Simulation summary

Compound; Space group; System; Method; Remark; Surface energy per unit area [J/m²]
Tl₃Sr; Pm3̄m, #221; (111) surface, 14.1 Å film; vdW-DF3-opt1; doubtful: it includes the strain energy of another functional's geometry; 0.54
BiPtLa; P6₃mc, #186; (112̄0) surface, 9.4 Å film; MACE-MPA-0 (machine-learned potential); -; 0.72
SnIr₂Sr₂; C2/c, #15; (100) surface, 9.9 Å film; MS0; doubtful: it includes the strain energy of another functional's geometry; 1.34
BiSn₂Au; R3̄m, #166; (112̄0) surface, 8.5 Å film; rMS-RPBEl; doubtful: it includes the strain energy of another functional's geometry; 0.44
SnPd₄Sc₂Mg; R3̄m, #166; (112̄0) surface, 6.8 Å film; WC; doubtful: it includes the strain energy of another functional's geometry; 1.41
Zn₃Au₄Ni; P4/mmm, #123; (110) surface, 6.6 Å film; PET-OMat-S (machine-learned potential); -; 0.79
RhPt; R-3m; (10-11) surface, 4.7 Å film; PET-MAD-S 1.6 (machine-learned potential); -; 2.26
Cu₂Pd₃Mg; P3̄m1, #164; (101̄0) surface, 11.1 Å film; PET-MAD-S 1.6 (machine-learned potential); -; 1.71
NaHF₂; Pnnm, #58; (001) surface, 6.9 Å film; HSE06; -; 0.28
Zn₆Cu₂Mn; C2/m, #12; (010) surface, 5.7 Å film; PET-OMat-S (machine-learned potential); not the ground state; 1.11
TiZrN₂; I4₁/amd, #141; (001) surface, 8.8 Å film; r2SCAN; -; 1.53
Ag₃BrI₂; Imm2, #44; (010) surface, 6.7 Å film; PET-MAD-S 1.6 (machine-learned potential); -; 0.10
SrPt2SnAs; P21/m; (100) surface, 9.1 Å film; PBEsol; -; 0.80
Ti6In2N; P-3m1; (10-10) surface, 20.4 Å film; r2SCAN+D3(BJ)-ATM; -; 1.95
HgAs₂; P3̄m1, #164; (112̄0) surface, 11.1 Å film; PBEsol; -; 0.35
Mo₅Nb; C2/m, #12; (010) surface, 8.9 Å film; r2SCAN; -; 2.93
Ni₂Fe₃Mn; C2/m, #12; (001) surface, 10.4 Å film; PBEsol; doubtful; 3.00
Al₇Ti₃; C2/m, #12; (110) surface, 3.7 Å film; HSE06; doubtful: it includes the strain energy of another functional's geometry; 1.87
Co₂Sr₃O₄Cl₂; I4/mmm, #139; (101) surface, 7.6 Å film; PBEsol; -; 0.82
Ga₄Ti₂La; I4/mmm, #139; (100) surface, 3.4 Å film; HISS; doubtful: it includes the strain energy of another functional's geometry; 1.68
OsRb₂Cl₄Br₂; I4/mmm, #139; (100) surface, 10.7 Å film; LDA; doubtful: it includes the strain energy of another functional's geometry; 0.23
CuCsSe; Cmcm, #63; (100) surface, 10.9 Å film; LDA; doubtful: it includes the strain energy of another functional's geometry; 0.30
AgIn4; I4/m; (110) surface, 9.8 Å film; PET-OMAD-S (machine-learned potential); doubtful: the cells may differ in a second way, such as a distortion that only some of them made, so their differences needn't come from the stated change; 0.45
CuBa; R3̄m, #166; (112̄0) surface, 8.7 Å film; SevenNet-l3i5 (machine-learned potential); -; 0.33
Sc₆GeTe₅; C2/m, #12; (010) surface, 12.2 Å film; HSEsol; doubtful: it includes the strain energy of another functional's geometry; 0.71
YS2; P21/c; (001) surface, 7.7 Å film; optB86b-vdW; doubtful: it includes the strain energy of another functional's geometry; 0.89
NbSrO₃; Pnma, #62; (100) surface, 11.3 Å film; r2SCAN+rVV10; -; 1.65
TaMo2CN2; P-6m2; (11-20) surface, 4.3 Å film; HISS; doubtful: it includes the strain energy of another functional's geometry; 3.49
PdRu₄Si₅; P4/mmm, #123; (110) surface, 4.1 Å film; r2SCAN; -; 1.53
CuAg₉; P4/m, #83; (110) surface, 9.0 Å film; EAM (force field); -; 1.08
NiCoZrHf; Amm2, #38; (110) surface, 7.6 Å film; HSE06; doubtful: it includes the strain energy of another functional's geometry; 1.95
CuRh₄Hf₅; P4/mmm, #123; (110) surface, 6.9 Å film; HSE06; doubtful: it includes the strain energy of another functional's geometry; 1.56